Calculated properties

According to rev-vdW-DF2, the band of the bend of NH bonded to three Al (the 4th highest in wavenumber of 4 such; one mode per cell) at the reacting site after the step N-H* + HfCl4 → N-HfCl3* + HCl on AlN(10-10), with one NH2 on each top Al and one H on each top N (0.9 nm² cell) (remark: not checked against measurements; the product may have lower forms) has an integrated IR absorption intensity per cell, polarised along the surface normal of 3.1 km/mol. According to PBEsol, the band of the C-C stretch of CH bonded to two C and two Mo (mixed with the bend of CH bonded to two C and three Mo; bend of CH bonded to two C and two Mo; one mode per cell) at the reacting site after the step Pt(MeCp)Me3 → Pt(MeCp)Me2* + Me* on clean Mo(110) (A_cell = 1.1 nm²) (remark: not checked against measurements; other bonds also changed, which the equation doesn't show; the product may have lower forms) has an integrated IR absorption intensity per cell, polarised along the surface normal of 0.3 km/mol. According to PBEsol, the band of the symmetric N-C stretch of CH3 bonded to N (3 modes per cell) at the reacting site after the step Ge-H* + Hf(NMe2)4 → Ge-Hf(NMe2)3* + HNMe2 on H-saturated Ge(100)-2×1 (two H per dimer, one on each Ge) (A_cell = 1.3 nm²) (remark: not checked against measurements; the product may have lower forms; rough, from few k-points) has an infrared band strength per cell, summed over the two in-plane axes of 320 km/mol. At the rev-vdW-DF2 level, the band of the symmetric C-H stretch of CH2 bonded to two C (one mode per cell) at the reacting site before the step O-Ru(EtCp)* + N2H4 → O-Ru(NHNH2)* + EtCpH (earlier: Ru(EtCp)(dmpd) binds at O-H and loses dmpd as Hdmpd; dmpd = 2,4-dimethylpentadienyl) on α-cristobalite SiO2(101) with 4.9 single silanols per nm² (1.6 nm² cell) (remark: not checked against measurements) shows an integrated IR absorption intensity per cell, polarised along the surface normal of 1.1 km/mol. According to rev-vdW-DF2, the band of the antisymmetric N-H stretch of weakly hydrogen-bonded NH2 bonded to Si (mixed with the symmetric N-H stretch of hydrogen-bonded NH2 bonded to Si; one mode per cell) at the reacting site before the step N-H* + HfCl4 → N-HfCl3* + HCl on amorphous Si3N4 with 4.3 NH2 and 4.3 NH per nm² (1.2 nm² cell) (remark: not checked against measurements; one small patch, and a learned potential made the glass) has an integrated IR absorption intensity per cell, polarised along the surface normal of 2.5 km/mol. According to rev-vdW-DF2, the band of the antisymmetric deformation of CH3 bonded to C (mixed with the antisymmetric deformation of CH3 bonded to O; 4 modes per cell) at the reacting site after the step Si-H* + Hf(MeCp)2Me(OMe) → Si-Hf(MeCp)2(OMe)* + CH4 on H-saturated Si(100)-2×1 (two H per dimer, one on each Si) (A_cell = 1.2 nm²) (remark: not checked against measurements; the product may have lower forms) has an integrated IR absorption intensity per cell, polarised along the surface normal of 11 km/mol. At the PBEsol level, the band of the bend of OH bonded to two Al (mixed with the antisymmetric Mo-F stretch of F bonded to Mo; the 7th highest in wavenumber of 7 such; one mode per cell) at the reacting site before the step O-H* + (O)2MoF4* → (O)3MoF3* + HF (earlier: MoF6 binds at O-H and loses F as HF, then the grafted group loses F as HF to another O-H) on hydroxylated α-Al₂O₃(0001) with a bridging OH density of 15.3 nm⁻² (A_cell = 1.4 nm²) (remark: not checked against measurements; less sure, as it couples to atoms that were held) shows an integrated IR absorption intensity per cell, polarised along the surface normal of 0.0 km/mol. At the PBEsol level, the band of the skeletal bend at Hf bonded to six O (mixed with the Mo-O stretch of O bonded to two Hf and Mo; skeletal bend at Mo bonded to Cl and five O; one mode per cell) at the reacting site before the step O-H* + O-MoO2Cl* → (O)2MoO2* + HCl (earlier: MoO2Cl2 binds at O-H and loses Cl as HCl) on hydroxylated monoclinic HfO2(001), with 7.6 bridging OH per nm² (1.1 nm² cell) (remark: not checked against measurements; less sure, as it couples to atoms that were held; rough, from few k-points) shows an infrared band strength per cell, summed over the two in-plane axes of 560 km/mol. According to PBEsol, the band of the antisymmetric C-H stretch of CH3 bonded to Si (6 modes per cell) at the reacting site after the step SiMe3(NMe2) → SiMe3* + NMe2* on bare InAs(110) surface with no adsorbates (A_cell = 1.6 nm²) (remark: not checked against measurements; the product may have lower forms) has an integrated IR absorption intensity per cell, polarised along the surface normal of 6.9 km/mol. At the PBEsol level, the band of the skeletal bend at N bonded to two C and two Ga (mixed with the skeletal bend at Ga bonded to four N; rock of CH3 bonded to N; the higher in wavenumber of 2 such; one mode per cell) at the reacting site after the step Hf(NMe2)4 → Hf(NMe2)3* + NMe2* on bare GaN(101̄0) surface with no adsorbates (A_cell = 1.0 nm²) (remark: not checked against measurements; the product may have lower forms) shows an integrated IR absorption intensity per cell, polarised along the surface normal of 0.1 km/mol. At the r2SCAN+rVV10 level, the band of the skeletal bend at C bonded to As and three C (mixed with the rock of CH3 bonded to C; the lower in wavenumber of 2 such; 2 modes per cell) at the reacting site after the step AsH2C(CH3)3(g) → AsHC(CH3)3* + H* (at two bonded surface atoms (bare Al and bare As)) on adsorbate-free AlAs(110) (A_cell = 1.4 nm²) (remark: not checked against measurements; the product may have lower forms) shows an integrated IR absorption intensity per cell, polarised along the surface normal of 0.1 km/mol. According to PBEsol, the band of the scissor of CH2 bonded to C and O (3 modes per cell) at the reacting site after the step O-H* + Si(OEt)4 → O-Si(OEt)3* + EtOH on amorphous InGaZnO₄ with 6.9 OH/nm² (A_cell = 1.2 nm²) (remark: not checked against measurements; one small patch, and a learned potential made the glass; the product may have lower forms) has an integrated IR absorption intensity per cell, polarised along the surface normal of 4.1 km/mol. According to r2SCAN+rVV10, the band of the N-H stretch of NH bonded to C and two Co (one mode per cell) at the reacting site after the step aniline → NHPh* + H* (aniline dissociates at a bond to H) on clean Co(0001) (A_cell = 0.8 nm²) (remark: not checked against measurements; the product may have lower forms) has an integrated IR absorption intensity per cell, polarised along the surface normal of 1.2 km/mol. According to PBEsol, the band of the O-H stretch of hydrogen-bonded OH bonded to two La (one mode per cell) at the reacting site before the step O-H* + MoO2Cl2 → O-MoO2Cl* + HCl on hydroxylated hexagonal La2O3(0001), with 10.0 OH per nm² (1.2 nm² cell) (remark: not checked against measurements; one of several forms of this termination) has an integrated IR absorption intensity per cell, polarised along the surface normal of 8.4 km/mol. According to rev-vdW-DF2, the band of the C-C stretch of CH bonded to two C and Rh (mixed with the skeletal bend at Rh bonded to two C and 9 Rh; the 2nd highest in wavenumber of 3 such; one mode per cell) at the reacting site after the step RuCp2 → Ru(C5H5)* + C5H5* on clean Rh(111) (A_cell = 1.0 nm²) (remark: not checked against measurements; the product may have lower forms) has an integrated IR absorption intensity per cell, polarised along the surface normal of 0.6 km/mol. According to r2SCAN+rVV10, the band of the umbrella of CH3 bonded to Ru (one mode per cell) at the reacting site after the step InMe3 → InMe2* + Me* on Ru(0001) covered by a quarter monolayer of hcp-hollow O in a (2×2) structure (A_cell = 1.0 nm²) (remark: not checked against measurements; the product may have lower forms) has an integrated IR absorption intensity per cell, polarised along the surface normal of 1.7 km/mol. According to PBEsol, the band of the bend of SiH bonded to three C (10 modes per cell) at the reacting site before the step Si-H* + Hf(NMe2)4 → Si-Hf(NMe2)3* + HNMe2 on 4H-SiC(0001):H (1 H per top Si) (A_cell = 1.0 nm²) (remark: not checked against measurements; rough, from few k-points) has an infrared band strength per cell, summed over the two in-plane axes of 3300 km/mol. At the rev-vdW-DF2 level, the band of the bend of OH bonded to Hf and two Zr (mixed with the bend of OH bonded to two Zr; the higher in wavenumber of 2 such; one mode per cell) at the reacting site after the step O-H* + HfCl4 → O-HfCl3* + HCl on ZrO₂(001) (monoclinic, hydroxylated, 7.5 bridging OH/nm²) (A_cell = 1.1 nm²) (remark: not checked against measurements; the product may have lower forms) shows an integrated IR absorption intensity per cell, polarised along the surface normal of 60 km/mol. At the r2SCAN+rVV10 level, the band of the scissor of CH2 bonded to C and Ir (mixed with the antisymmetric deformation of CH3 bonded to Pt; one mode per cell) at the reacting site after the step Pt(MeCp)Me3 → C9H15Pt* + H* (Pt(MeCp)Me3 dissociates at a C-H bond of the ring's methyl) on Ir(111), with a quarter layer of O in fcc hollows (2×2) (A_cell = 1.0 nm²) (remark: not checked against measurements; the product may have lower forms) shows an integrated IR absorption intensity per cell, polarised along the surface normal of 0.9 km/mol. According to PBEsol, the band of the rock of SH2 bonded to Zn (mixed with the wag of SH2 bonded to Zn; the higher in wavenumber of 2 such; one mode per cell) at the reacting site after the step S-H* + MoO2Cl2 → S-MoO2Cl* + HCl on H₂S-covered zinc-blende ZnS(110) (one molecule per topmost Zn, degree of dissociation into SH and H equal to 1/3) (A_cell = 1.2 nm²) (remark: not checked against measurements; the product may have lower forms) has an integrated IR absorption intensity per cell, polarised along the surface normal of 1.2 km/mol. At the PBEsol level, the band of the antisymmetric C-H stretch of CH3 bonded to N (the higher in wavenumber of 2 such; 2 modes per cell) at the reacting site after the step SiMe3(NMe2) → SiMe3* + NMe2* on bare GaAs(110) surface with no adsorbates (A_cell = 1.4 nm²) (remark: not checked against measurements; the product may have lower forms) shows an integrated IR absorption intensity per cell, polarised along the surface normal of 5.2 km/mol.